First-principles data

AgCu₇O₄ (space group C2/m, No. 12)
functional: HSE06
theoretical Eg: 1.82 eV

Ag₃HF₂ (space group P3̄m1, No. 164)
functional: PET-MAD-S 1.6 (machine-learned potential)
bulk modulus: 78 GPa

InBSb₂ (space group P4̄m2, No. 115)
functional: PBEsol
in-plane ρλ product: 95.01 10⁻¹⁶ Ω m²
ρ × λ parallel to the c axis: 110.8 10⁻¹⁶ Ω m²
Poisson's ratio νH in the Hill approximation: 0.304
empirical-model Hv: 4.229 GPa
longitudinal sound velocity vl (polycrystalline): 4.056 km/s
aggregate shear-wave velocity VS: 2.152 km/s

SnCuPtZr (space group F4̄3m, No. 216)
functional: r2SCAN
cell volume per atom: 17.4 Å³ per atom